Computed values

PBEsol run on Cu (copper) (space group Fm3̄m, No. 225), substitutional Re on the Cu site at the 1/2⟨110⟩ edge dislocation, Burgers vector 1/2⟨110⟩, line along ⟨112⟩, glide plane (111), one defect per 8.7 Å of line finished: nearest-neighbor distance of Re at the dislocation core = 2.52 Å, Löwdin charge on Re at the dislocation core = -0.58 e, distance of the lowest-energy site from the dislocation core centre = 5.2 Å, excess Voronoi volume of the lowest-energy site, evaluated in the undecorated dislocation core = 3.7 %
PBEsol run on Ir (iridium) (space group Fm3̄m, No. 225), rhenium replacing iridium at the 60-degree (1/2)⟨110⟩ dislocation, Burgers vector 1/2⟨110⟩, line along ⟨110⟩, glide plane (111), one defect per 8.1 Å of line finished: nearest-neighbor distance of Re at the dislocation core = 2.66 Å, Löwdin charge on Re at the dislocation core = 0.23 e, distance of the lowest-energy site from the dislocation core centre = 4.7 Å, excess Voronoi volume of the lowest-energy site, evaluated in the undecorated dislocation core = 4.3 %
PBEsol run on Ru (space group P63/mmc), Re on Ru's site at the basal ⟨a⟩ edge dislocation, Burgers vector 1/3⟨11-20⟩, line along ⟨1-100⟩, glide plane (0001), one defect per 9.3 Å of line finished: nearest-neighbor distance of Re at the dislocation core = 2.58 Å, Löwdin charge on Re at the dislocation core = 0.25 e, distance of the lowest-energy site from the dislocation core centre = 4.1 Å, excess Voronoi volume of the lowest-energy site, evaluated in the undecorated dislocation core = 3.9 %
PBEsol run on Rh (rhodium metal) (space group Fm3̄m, No. 225), rhenium replacing rhodium at the 60-degree (1/2)⟨110⟩ dislocation, Burgers vector 1/2⟨110⟩, line along ⟨110⟩, glide plane (111), one defect per 8.0 Å of line finished: nearest-neighbor distance of Re at the dislocation core = 2.61 Å, Löwdin charge on Re at the dislocation core = 0.30 e, distance of the lowest-energy site from the dislocation core centre = 3.6 Å, excess Voronoi volume of the lowest-energy site, evaluated in the undecorated dislocation core = 4.0 %